DFT results

Within r2SCAN+D3(BJ), a sheet of ordered HfSe1.25Te0.75 in Pm, #6 (1-layer slab) is found to have a mean nearest-neighbour distance of 2.720 Å, an out-of-plane distance between the outermost atoms of 3.671 Å, an a-axis lattice constant of 6.648 Å and a b of 7.691 Å. A sheet of InSiTe3 in P-31m (1 layer) was studied in rev-vdW-DF2, where its ionization energy equals 5.4 eV.